Simulation summary

## gas-phase reaction CH4 → CH3 + H
RPBE//PBE0-D3(BJ) results
molar enthalpy of reaction at 298 K: 416.9 kJ/mol

## gaseous FeOCl, name: chlorooxoiron
r²SCAN-D4//ωB97X-D3(BJ) results
remark: not checked against measurements
negative-ion vertical detachment energy: 2.57 eV

## the gas-phase dissociative electron attachment e⁻ + SeBr(NH2) → SeBr⁻ + NH2
CCSD(T)//ωB97X-D3(BJ) results
remark: not checked against measurements
reaction threshold energy from thermochemistry at 0 K: 0.05 eV

## Al(Me-amd)(C2H5)/CoAl(110) (Al/Co termination), Me-amd: N,N'-dimethylacetamidinate
rev-vdW-DF2 results
maximum C-N bond length within the adsorbate: 1.47 angstrom

## gaseous ZrO(OH)⁻, singlet, anion of: hydroxooxozirconium
ωB97X-D3(BJ) results
minimum Zr–O distance between central atom and ligand: 1.760 angstrom
longest center-to-ligand Zr–O distance: 1.992 angstrom
angle O-Zr-O: 109 degrees

## elementary step CCHCCCH(C)O* + * → CCHCC* + CCHO* on Ru(10-15)
rev-vdW-DF2 results
r‡(C–C), breaking bond: 1.95 angstrom
magnitude of the imaginary vibrational wavenumber at the saddle point, slab kept rigid: 526 cm^-1
q_Bader(ads) at the TS: -2.15 e
zero-point energy contribution to the forward activation barrier: -0.07 eV

## BN (space group F-43m), H interstitial at the (111) intrinsic stacking fault, defect charge of +1
r2SCAN results
remark: not checked against measurements
minimum segregation energy over sites in the planar fault, for the side of the polar fault on which the defect has the lower energy, negative if bound to the fault: -0.144 eV

## the gas-phase insertion MoO2F2 + SiH2 → MoO2(SiH2F)F
ωB97X-D3(BJ) results
length of the reacting Mo–F bond in the first reactant: 1.84 angstrom
Mayer bond order of the reacting Mo-F bond in the first reactant: 0.82
q(Mo) (Hirshfeld, reactant 1): 1.10 e

## HNEt2 adsorbed on bare CoSi2(111), ending in a Si-Co-Si trilayer, molecularly adsorbed at 0.91 per nm²
vdW-DF2 results
remark: not checked against measurements
electronic adsorption energy ΔE_ads, exothermic negative: -0.83 eV

## tetragonal PbTiO3 (space group P4mm), Ni on Pb's site, with the pure elements as reservoirs
rev-vdW-DF2 with HSE06 band edges results
remark: not checked against measurements
midgap formation energy: 1.40 eV
favoured charge state with the Fermi energy at the middle of the band gap: 0.00 e

## gas-phase reaction MoOCl4 → MoOCl3 + Cl
CCSD(T)//PBE0-D3(BJ) results
bond dissociation enthalpy at 298 K: 191.9 kJ/mol

## gaseous SnBrI, name: bromoiodotin
ωB97M-V//ωB97X-D3(BJ) results
contribution of iodine 5p atomic orbitals to the molecular orbital that loses an electron on vertical ionization: 44 %
contribution of bromine 4p atomic orbitals to the molecular orbital that loses an electron on vertical ionization: 19 %
contribution of tin 5s atomic orbitals to the molecular orbital that loses an electron on vertical ionization: 18 %
contribution of tin 5p atomic orbitals to the molecular orbital that loses an electron on vertical ionization: 16 %
root-mean-square (RMS) radius of the orbital from which the electron is removed in vertical ionization: 2.4 angstrom

## isolated neutral Sn–W atom pair, unrestricted formalism, lowest electronic state obtained
scalar-relativistic r²SCAN results
S² expectation value at an internuclear distance of 0.4 Å: 6.01
S² expectation value at an internuclear distance of 0.45 Å: 2.00
S² expectation value at an internuclear distance of 0.5 Å: 0.85
S² expectation value at an internuclear distance of 0.6 Å: 0.00
S² expectation value at an internuclear distance of 0.7 Å: 0.00
S² expectation value at an internuclear distance of 0.8 Å: 0.00

## NiSi (space group Pnma), MnP-type, b < a < c, equibiaxial tensile strain in the (010) plane, relaxed along the plane normal
r2SCAN results
volumetric strain under a biaxial strain of 20%: 14.6 %

## aqueous cleavage of the Si-N bond of SiF3-N(SiH3)2 (a cluster model of silicon nitride) by NH2OH (by its O), microsolvated by 3 extra waters, 1 mol/L etchant, associative route, not the most favorable path found
LC-ωPBE-D3(BJ)/SMD//B3LYP-D4 results
remark: this method missed its lab check; ωB97M-V's Si-N barriers are far below those from measured etch rates
Gibbs free energy barrier at 25 °C (largest rise from the reactants or any preceding minimum): 58.4 kJ/mol

## single H2S molecule on suspended graphene with one H-terminated nanopore (one six-atom ring missing, one H on each of 6 rim atoms), bound by physisorption
r²SCAN+rVV10 results
centre-of-mass distance to the sheet's mid-plane: 2.50 angstrom
in-plane radial distance r of the center of mass from the defect center: 0.23 angstrom
angle between the line from the molecule's S to the mean of its H and the normal that points away from the sheet: 92 degrees
net molecular charge (Bader): 0.03 e
shortest distance from the molecule's H to the sheet's H: 2.64 Å
minimum molecule–sheet distance d(H_mol–C_sheet): 2.93 angstrom

## gas-phase reaction Mo(cyclo[CH2CHCHCHCHCHCH])(CO)2 + Si(OH)(NH2)3 → MoH(cyclo[CH2CHCHCHCHCHCH])(OSi(NH2)3)(CO)2, second reactant: a molecular model of a silanol on nitride; surface modeled: silicon nitride
ωB97X-D3(BJ) results
q(Mo) (Hirshfeld, reactant 1): 0.37 e
r(H-O) for the reacting bond of reactant 2: 0.96 angstrom
MBO(H–O) for the reacting bond in the second reactant: 0.94

## amorphous Ta2O5 film surface with an areal OH density of 4.7/nm², reaction O-H* + MoCl5 → O-MoCl4* + HCl at a full inhibitor layer of acetic acid (bound by AcOH + OH* → C2H3O2* + H2O; 3.9 per nm²), less one molecule per cell,, 1.27 nm² periodic slab, gas held at 10 Pa
transition-state theory on r²SCAN+rVV10 results
remark: not checked against measurements; one patch of a glass that a learned potential made; the slab has a lower form; with estimated vibrations
activation energy for reaction out of the adsorbed state from the Arrhenius equation at 400 °C: 1.16 eV
log10(A / s⁻¹) for the reaction from the adsorbed state at 400 °C: 13.2
log10 of the forward rate constant from the adsorbed state (s⁻¹) at 400 °C: 4.5
log10 of the rate constant of the reverse reaction in s⁻¹ at 400 °C: 6.9
log10 of the reactive uptake coefficient at 400 °C: -0.2

## Rh(CH2CHCH2)2 adsorbed on CO-precovered Rh(111) with 5.7 CO per nm², A = 1.57 nm²
r²SCAN+rVV10//rev-vdW-DF2 results
remark: the same calculation in rev-vdW-DF2 missed its lab check on clean surfaces; the slab's lower magnetic state isn't used; the clean surface's cell may differ in width
adsorption energy difference from the bare surface (positive if weaker): -0.22 eV

## adsorbed HF on Ge(111):H with every surface Ge site bearing one H, molecularly adsorbed at 0.80 per nm²
HSE06-D3//r²SCAN+rVV10 results
remark: not checked against measurements
electronic adsorption energy ΔE_ads, exothermic negative: -0.14 eV

## the gas-phase silylation WH2Cp2 + SiH4 → WH2(SiH3)Cp + CpH
PBE0-D3(BJ)//ωB97X-D3(BJ) results
remark: not checked against measurements; strong spin-orbit coupling is left out
enthalpy of the singlet transition state for step 1 of 2 relative to the separated reactants at 298 K: 172.7 kJ/mol

## isolated neutral O–Tc atom pair, CM-frame energies, classical scattering off the repulsive wall of the lowest electronic state found
scalar-relativistic r²SCAN results
remark: not checked against measurements
transport cross section at 100 eV: 2.45 Å²
transport cross section at 300 eV: 1.55 Å²
transport cross section at 1000 eV: 0.802 Å²
transport cross section at 3000 eV: 0.363 Å²

## an interstitial O2 molecule in amorphous InGaZnO4 of low density (4.75 g/cm³), at a site beside a void where it rests at charge 0 as a triplet O2 molecule, with O bonded to no metal, and O bonded to no metal
HISS results
remark: a learned potential made the glass; not checked against measurements, and a related check on crystals missed; one site in one model
(0/2−) thermodynamic transition level below the conduction band edge: 0.29 eV
(0/−) thermodynamic transition level below the conduction band edge: 0.43 eV
(−/2−) thermodynamic transition level below the conduction band edge: 0.15 eV

## the aqueous cleavage of the Si-F bond of Si(OH)3-F by OH⁻, 3 further explicit waters, etchant at 1 mol/L, associative path
DLPNO-CCSD(T)/CBS//B3LYP-D4 plus ωB97M-V/SMD solvation results
remark: this method missed its lab check
Gibbs free energy barrier at 25 °C (largest rise from the reactants or any preceding minimum): 53.1 kJ/mol
log10 of the Eyring rate constant per bond (s⁻¹) at 25 °C and 1 M etchant: 3.5